DFT results

DFT-r2SCAN predicts that LuMgNO [P4/mmm] (biaxially strained by +3% in the (110) plane) has an energy relative to the unstrained cell of 23.71 meV/atom and a mean in-plane stress, positive in tension of 9.911 GPa. PET-MAD-S 1.6+D3(BJ) (machine-learned potential) gives WMoS3Se [P3m1] (uniaxial strain ε = +3.6% along [0001]) an energy relative to the unstrained cell of 3.205 meV/atom and a uniaxial stress, positive in tension of 1.304 GPa. DFT-PBEsol gives Li2NaTaS4 [P-42m] (biaxially strained by +3% in the (001) plane) an energy relative to the unstrained cell of 4.859 meV/atom and a mean in-plane stress, positive in tension of 0.784 GPa. DFT-r2SCAN predicts that Cu10InSn [C2/m] (-2.4% equibiaxial strain in (010), other strain components zero) has an energy relative to the unstrained cell of 15.59 meV/atom and a mean in-plane stress, positive in tension of -8.297 GPa. PET-OMAD-S (machine-learned potential) gives AgCuSb [F-43m] (biaxially strained by -4.5% in the (001) plane) an energy relative to the unstrained cell of 19.99 meV/atom and a mean in-plane stress, positive in tension of -3.889 GPa. DFT-r2SCAN gives Cs4RbCuO2Te [P4/mmm] (+2.25% [110]/[001] shear strain) an energy relative to the unstrained cell of 0.323 meV/atom and a shear stress of 0.125 GPa. optB88-vdW predicts that ordered Mg0.6Zn0.4Se [I-4m2] (ε = +3% along [110], all other strain components zero) has an energy relative to the unstrained cell of 4.982 meV/atom and a uniaxial stress, positive in tension of 2.078 GPa. r2SCAN+D3(BJ)-ATM predicts that chalcopyrite CuInS2 [I-42d] (+3% biaxial strain in the (001) plane) has an energy relative to the unstrained cell of 8.038 meV/atom and a mean in-plane stress, positive in tension of 2.007 GPa. DFT-PBEsol gives Mg2C3 [Pnnm] (-1.2% biaxial strain in the (001) plane) an energy relative to the unstrained cell of 2.246 meV/atom and a mean in-plane stress, positive in tension of -2.339 GPa. Stillinger-Weber (force field) gives ordered Cd0.25Zn0.75S [Amm2] (+1.6% equibiaxial strain in (001), other strain components zero) an energy relative to the unstrained cell of 6.120 meV/atom and a mean in-plane stress, positive in tension of 2.875 GPa. SCAN gives LiScC [F-43m] (uniaxial strain ε = -1% along [111]) an energy relative to the unstrained cell of 0.567 meV/atom and a uniaxial stress, positive in tension of -1.349 GPa. MACE-MPA-0 (machine-learned potential) predicts that CaRhCoP2 [I-4m2] (+1.5% [110]/[001] shear strain) has an energy relative to the unstrained cell of 0.609 meV/atom and a shear stress of 0.875 GPa. vdW-DF3-opt2 predicts that NaBO2 [Cmc21] (uniaxial strain ε = +1.5% along [010]) has an energy relative to the unstrained cell of 0.647 meV/atom and a uniaxial stress, positive in tension of 1.010 GPa. GFN1-xTB (tight binding) predicts that Si2CN4 [Aea2] (+2.25% shear strain between [001] and [100]) has an energy relative to the unstrained cell of 1.244 meV/atom and a shear stress of 1.237 GPa. MS1 gives MgCN2 [R-3m] (ε = -3% along [11-20], all other strain components zero) an energy relative to the unstrained cell of 5.807 meV/atom and a uniaxial stress, positive in tension of -5.079 GPa. DFT-r2SCAN gives Cu2Al2SeSTe2 [C2] (uniaxial strain ε = +3% along [010]) an energy relative to the unstrained cell of 3.257 meV/atom and a uniaxial stress, positive in tension of 1.516 GPa.